Calculated properties

Compound	Space group	System	Theory	Remark	Result
rearranged a-Si3N4 + F + NH system	-	one impact of a neutral 25 eV Ne atom, incident along the normal, aimed at a point 0.1 Å from the highest Si atom, on a line that passes 0.69 Å from F 0.6 Å above the top and 0.10 Å from Si 0.8 Å below the top, slab at 0 K, depths below the host's highest atom, negative above it	r²SCAN molecular dynamics	one trajectory, not a mean; a learned potential made the glass	depth of the incident particle at 31.6 fs -0.70 angstrom; depth of the incident particle at 40.6 fs -0.65 angstrom; depth of the incident particle at 49.6 fs -0.71 angstrom; depth of the incident particle at 64.6 fs -0.96 angstrom; depth of the incident particle at 87.1 fs -1.56 angstrom
(001)-oriented polar orthorhombic HfO2 (space group Pca2_1) between short-circuited tungsten-terminated WN(0001) electrodes	-	8 cation planes thick, NiAs-type WN strained to fit the film, abrupt single-domain model, polarization counted from cubic fluorite	PBEsol on r²SCAN+rVV10 geometries	the same calculation in r2SCAN+rVV10 missed its lab check; the electrode is strained by up to 6.7%; includes any change in the interface's bonding	change in electron Schottky barrier height on polarization reversal (P away from minus toward the electrode) -0.48 eV
4H-SiC	P63mc	La on Si's site, 4H polytype, quasi-cubic (k) Si site, neutral, 1 unpaired electron, 1e20 defects/cm³	r²SCAN + T-matrix and Boltzmann transport	this method missed its lab check; leaves out scattering by the defect's spin or reorientation	κL (⊥ c, 300 K) 125 W/m·K; lattice thermal conductivity along the c axis at 300 K 113 W/m·K
Si0.5Ge0.5(100)-p(2×2) (clean, asymmetric-dimer model)	-	Si atom (in ClH2Si; bonded to 2 H and Cl, and to Ge of the surface) of reacted SiH2Cl2 (split into ClH2Si (on Ge) and Cl (on Si)), coverage 0.82 per nm²	r²SCAN on r²SCAN+rVV10 geometries	one random arrangement of the alloy; other products may be lower	net Bader charge of the silicon atom in the ground state 2.12 e; Bader charge of Si with the core hole (hole charge included) 1.26 e; extra electrons in the adsorbate's Bader volumes with the core hole relative to the ground state (overestimate of charge transfer) 0.74
bixbyite In2O3	-	bismuth-on-indium substitution (BiIn), charge +1, spin 1/2, on the In site with 6 O at a mean 2.19 Å, about C2 symmetry, nucleus: In with 6 O at 2.15 to 2.20 Å, 3.89 Å from the atom with the most spin, mean of 2 alike	HSE06	-	¹¹⁵In nuclear quadrupole coupling constant 154 MHz; nuclear quadrupole coupling asymmetry η 0.05; local spin population from Voronoi analysis 0.001 electrons; local s-channel spin population (PAW-sphere projection) 0.001 electrons; d-orbital spin population in the atom's PAW sphere 0.001 electrons
AlN(10-10) surface with every top-layer Al capped by one NH2 and every top-layer N capped by one H	-	reaction N-AlEt2* + NH2 → N-AlEt(NH2)* + Et (ligand's substitution by a radical; following N-H* + AlEt3 → N-AlEt2* + C2H6; the grafted Al is bonded to one N and one NH2 of the surface), 0.93 nm² cell	r²SCAN+rVV10	-	r(Al-N), bond formed, in the product geometry 1.84 angstrom
(110) face of silicon with one hydrogen atom bonded to each outermost atom	-	recoil ejection of H from the surface, kick 25° from the outward normal at a random open azimuth to the H atom, which has 1 H-Si bond to the surface and is outermost, 1.25 nm² cell at 0 K, one trajectory after a recoil of 3.763 eV	r²SCAN molecular dynamics	-	E_kin,⊥ of the H atom at 2.47 fs 2.07 eV; E_kin,⊥ of the H atom at 5.16 fs 0.93 eV; E_kin,⊥ of the H atom at 10.52 fs 0.25 eV; E_kin,⊥ of the H atom at 21.75 fs 0.05 eV; E_kin,⊥ of the H atom at 46.34 fs 0.01 eV
ZrSi2	No. 63	solute Mn atoms, rich limits set by the pure elements or spontaneous vacancies, ignoring other compounds	r2SCAN	this method missed its lab check	Zr-rich equilibrium activation enthalpy of diffusion via V_Zr, with its most stable site as the zero of energy 9.63 eV; equilibrium Ea for Zr-vacancy-assisted diffusion from the ground-state site, Si-rich 6.46 eV